Calculated properties

## stannite-type Cu2MgSnS4
r²SCAN results
theoretical density: 4.01 g/cm3
ΔE vs. competing phases: 19 meV atom⁻¹
cohesive energy: 3.80 eV/atom